{"formula": "amorphous InGaZnO4 quenched at 270 K/ps", "case": "Ga atom (bonded to 4 O at 1.87 to 1.92 Å), melt-quench model no. 2, without defects", "xc": "r2SCAN with semicore states", "remark": "such values missed their lab check; a learned potential made the glass", "⁷¹Ga C_Q [MHz]": 13.5}
{"formula": "hydroxylated α-cristobalite SiO2(101) (4.9 OH/nm², single silanols)", "case": "etch step (*O)3SiF + CH3F(g) → (*O)2SiF2 + *OCH3 (CH3F breaking the Si-O back bond), computational cell spanning 1.63 nm² in the surface plane", "xc": "r2SCAN+rVV10", "interatomic distance between the newly bonded Si and F atoms in the product [Å]": 1.57, "interatomic distance between the newly bonded O and C atoms in the product [Å]": 1.44}
{"formula": "acetic acid adsorbed on Si(100)-(2×1), with one H on each dimer atom", "case": "coverage 0.85 per nm², reacted: 1 of its O on 1 Si, 1 of its C on 1 Si, inserted into a surface bond, and in the surface 1 Si-Si bond opened", "xc": "rev-vdW-DF2//r2SCAN+rVV10", "remark": "not checked against measurements; other products may be lower", "reactive adsorption energy E_ads vs. gas-phase adsorbate (more negative = stronger binding) [eV]": -0.58}
{"formula": "pristine (001) facet of m-HfO2", "case": "surface Hf atom (bonded to 4 O, and to N of the adsorbate; 0.8 Å below the adsorbate-free surface's top heavy atom) beside intact adsorbed pyridine, surface coverage 0.95 nm⁻²", "xc": "HSE06 ΔSCF on r2SCAN+rVV10 geometries", "remark": "its lab check passed, but had no case like this; the surface is metastable, as it has a lower form; a bond of the surface opens; less sure for a transition metal in a compound", "ΔBE(Hf 4f7/2) vs. the substrate peak [eV]": 0.08}